First-principles data

At the one-shot HSE06 on r2SCAN+rVV10 orbitals and geometries level, a free-standing (100) film of 6 cation layers cut from polar orthorhombic (Pca21) Hf0.5Zr0.5O2 (polar axis c, Hf and Zr in alternate planes, 1×2 cell, bare, doped with 2 Sc for Hf and 1 O vacancy per 51 Å² cell, dopants in the outermost cation layer at the face with the lower vacuum level before doping) (remark: the same calculation in r2SCAN+rVV10 missed its lab check; the doped film is only metastable with the dopants in the middle; includes a rearrangement of a face with the dopants in the middle) shows a Sc dopant segregation energy from the center of the film (negative favors segregation) of -0.580 eV per Sc.

At the r2SCAN+rVV10 level, a slab model of the orthorhombic Pca21 ZrO2 (001) surface (free-standing, 6 cation layers) (P along [001], 1×2 supercell, 2 each of OH⁻ on the (+) polar surface and H⁺ on the (−) polar surface, Zr-site doping with 2 Sc plus 1 O vacancy per 53 Å² supercell, Sc in cation layer 1 counted from the (−) surface) (remark: this method missed its lab check; the doped film is only metastable with the dopants in the middle; includes a lasting rearrangement of the host with the dopants in the middle; includes a rearrangement of a face with the dopants in the middle) shows a Sc dopant segregation energy from the center of the film (negative favors segregation) of -0.389 eV per Sc.